Simulation summary

According to r2SCAN+rVV10, an unsupported (110) nanosheet comprising 4 cationic layers of t-ZrO2 (P42/nmc) (Miller indices based on a 3.6 × 3.6 × 5.2 Å unit cell, in-plane lattice constants relaxed with symmetry imposed, areas taken before relaxation, unpassivated) (remark: not checked against measurements; keeps its phase only while its symmetry is held) has an effective coordination number in cation layer 1 (counted from the surface, mean of both faces) of 5.1 and an effective coordination number in cation layer 2 (counted from the surface, mean of both faces) of 6.6.
At the r2SCAN+rVV10 level, a free-standing fluorite (Fm-3m) CeO2(100) slab with 3 cation layers (zero adsorbate coverage) (remark: not checked against measurements) shows an effective coordination number in cation layer 1 (counted from the surface, mean of both faces) of 5.1 and an effective coordination number in cation layer 2 (counted from the surface, mean of both faces) of 6.7.
At the r2SCAN+rVV10 level, an isolated slab with 6 metal-atom layers built from bulk P21/c Hf0.5Zr0.5O2 in the (001) orientation (layered Hf/Zr ordering, 1 adsorbed NH3 per face, 27 Å² surface cell) (remark: not checked against measurements; sensitive to the arrangement of H) shows an effective coordination number in cation layer 1 (counted from the face with the higher vacuum level) of 6.2, an effective coordination number in cation layer 2 (counted from the face with the higher vacuum level) of 6.6, an effective coordination number in cation layer 3 (counted from the face with the higher vacuum level) of 6.7, an effective coordination number in cation layer 4 (counted from the face with the higher vacuum level) of 6.7, an effective coordination number in cation layer 5 (counted from the face with the higher vacuum level) of 6.6 and an effective coordination number in cation layer 6 (counted from the face with the higher vacuum level) of 6.2.
At the r2SCAN+rVV10 level, a freestanding (001)-oriented HfO2 thin film 8 cation layers thick, cut from the ferroelectric orthorhombic Pca2_1 phase (c is the polar axis, 2 O per 26 Å² exchanged for F on each surface (2 F per O), faces assigned from the as-cleaved polarization) (remark: not checked against measurements; the film left that phase as it relaxed, and what it became depends on the search) shows an effective coordination number in cation layer 1 (counted from the polarization's positive face) of 6.9, an effective coordination number in cation layer 2 (counted from the polarization's positive face) of 6.8, an effective coordination number in cation layer 3 (counted from the polarization's positive face) of 6.8, an effective coordination number in cation layer 4 (counted from the polarization's positive face) of 6.8, an effective coordination number in cation layer 5 (counted from the polarization's positive face) of 6.8 and an effective coordination number in cation layer 6 (counted from the polarization's positive face) of 6.8.
According to r2SCAN+rVV10, a freestanding AlN thin film with (0001) orientation and 7 cation layers derived from the wurtzite structure (P63mc) (zero adsorbate coverage) (remark: not checked against measurements; it may have no barrier to the lower form; only metastable) has an effective coordination number in cation layer 1 (counted from the polarization's positive face) of 3.0, an effective coordination number in cation layer 2 (counted from the polarization's positive face) of 3.9, an effective coordination number in cation layer 3 (counted from the polarization's positive face) of 3.9, an effective coordination number in cation layer 4 (counted from the polarization's positive face) of 3.9, an effective coordination number in cation layer 5 (counted from the polarization's positive face) of 3.9 and an effective coordination number in cation layer 6 (counted from the polarization's positive face) of 3.9.
According to r2SCAN+rVV10, an unsupported (100) thin film of I41/amd anatase TiO2 with a thickness of 7 metal-atom layers (zero adsorbate coverage) (remark: not checked against measurements) has an effective coordination number in cation layer 1 (counted from the surface, mean of both faces) of 4.5, an effective coordination number in cation layer 2 (counted from the surface, mean of both faces) of 5.7, an effective coordination number in cation layer 3 (counted from the surface, mean of both faces) of 5.9 and an effective coordination number in cation layer 4 (counted from the surface, mean of both faces) of 6.0.